Computed values

Crystal	System	Functional	Remark	Result
Ni-substituted m-phase ZrO₂ (P21/c) with a Ni cation fraction of 6.25% and a compensating O-vacancy fraction of 3.12%	cell and ions relaxed to zero stress, single Zr₃₀Ni₂O₆₂ SQS cell	r2SCAN	not checked against measurements	min(apc, bpc, cpc) 5.159 angstrom; middle pseudocubic lattice parameter 5.199 angstrom; max(apc, bpc, cpc) 5.330 angstrom
hydroxylated monoclinic ZrO₂(-111) facet bearing 4.5 bridging OH groups per square nanometer	bis(cyclopentadienyl)dimethylhafnium adsorbed, A = 1.33 nm², P = 10 Pa	transition-state theory on rev-vdW-DF2//r2SCAN+rVV10	not checked against measurements; includes a rearrangement of the surface	log10 of the equilibrium fractional coverage by the intact molecule at 250 °C, ignoring reactions -6.4
gaseous Co(MeCp)2	name: bis(methylcyclopentadienyl)cobalt	r2SCAN-D4//ωB97X-D3(BJ)	-	electronic energy of the quartet relative to the doublet 0.68 eV
short-circuited Pt(111)/wurtzite Al₀.₆₇Sc₀.₃₃N(0001)/Pt(111) capacitor	8 cation planes thick, ordered alloy with zigzag chains of the rarer cation, fcc Pt strained to fit the film, abrupt single-domain model, with 2/3 N added for each outermost cation at its top interface	spin-polarized r2SCAN+rVV10 on geometries relaxed without spin	not checked against measurements; an electrode reconstructed	Eup − E_down per unit area -0.71 J m⁻²